{"formula": "W(110) + 7.1 O/nm² (adsorbed on the bare surface)", "case": "removal of one surface atom as W(g), 0.85 nm² cell", "xc": "r²SCAN+rVV10", "remark": "not checked against measurements; an upper bound", "energy of removal at the most favourable site found, using surface ligands where any are needed [eV]": 9.78}
{"formula": "TaH2", "sg": "Fm-3m, #225", "xc": "optB88-vdW//rev-vdW-DF2", "remark": "not checked against measurements", "Δ_fH at T = 298 K, harmonic, referenced to Ta(s) + H2(g) at p(H2) = 1 bar [eV/atom]": -0.061}
{"formula": "hydroxylated monoclinic HfO2(-111), with 2.3 terminal OH and 2.3 bridging OH per nm²", "case": "Br atom (in Br3Hf; bonded to Hf) of reacted HfBr4 (split into Br3Hf (on Hf and O) and Br (on Hf)), coverage 0.76 per nm²", "xc": "r²SCAN ΔSCF on r²SCAN+rVV10 geometries", "remark": "its lab check passed, but had no case like this; other products may be lower", "Br 3d5/2 XPS peak position on a binding-energy scale zeroed at the adsorbate-free surface's vacuum level and calibrated with one measured line [eV]": 74.01}
{"formula": "the gas-phase abstraction BBr3 + H → BBr2 + HBr", "xc": "r²SCAN-D4//ωB97X-D3(BJ)", "ΔH_rxn at 298 K [kJ/mol]": 38.8}
{"formula": "amorphous In-Ga-O with In:Ga = 1:2", "case": "Ga atom (bonded to 4 O; to 5 O without the defect; 2.80 Å from the defect) at interstitial H (charge +1; as a hydroxyl; nearest metals Ga at 2.4 Å, In at 2.5 Å, Ga at 2.6 Å, In at 2.7 Å and Ga at 2.8 Å)", "xc": "LAK on r²SCAN geometries", "remark": "such values missed their lab check; a learned potential made the glass; the sign means little, as η is near 1", "nuclear quadrupole coupling constant C_Q of ⁷¹Ga [MHz]": -20.0}
{"formula": "diamond cubic Si", "sg": "Fd-3m, #227", "case": "substitutional Tl (TlSi), charge 0, spin 1/2, about C3v symmetry", "xc": "DD-PBE0 on HSE06 geometries", "remark": "probably depends on the cell's size", "net unpaired spin on all silicon atoms combined [electrons]": 0.92, "net unpaired spin on all thallium atoms combined [electrons]": 0.08}
{"formula": "single water molecule incorporated molecularly or as two hydroxyl groups in amorphous indium gallium zinc oxide (In:Ga:Zn = 2:3:1)", "case": "at a site beside a void where it rests at charge 0 as two hydroxyls, with O bonded to Zn at 2.03 Å, In at 2.17 Å, In at 2.49 Å, and O bonded to Zn at 2.00 Å, In at 2.18 Å, In at 2.29 Å, Fermi level at the conduction band minimum, against water vapour", "xc": "HISS", "remark": "a learned potential made the glass; not checked against measurements, and a related check on crystals missed; without dispersion; one site in one model", "formation energy in charge state 0 [eV]": -1.42}
{"formula": "Ta2Be", "sg": "I4/mcm, #140", "case": "(101) top surface, current along [11-1], single crystal with fully diffuse surfaces", "xc": "r²SCAN + a Boltzmann size-effect model", "remark": "not checked against measurements; its bulk resistivity comes from a calculation that missed its lab check", "ρ_film (5 nm, 295 K) [μΩ-cm]": 46.7, "ρ_film (10 nm, 295 K) [μΩ-cm]": 39.4, "ρ_film (20 nm, 295 K) [μΩ-cm]": 35.9}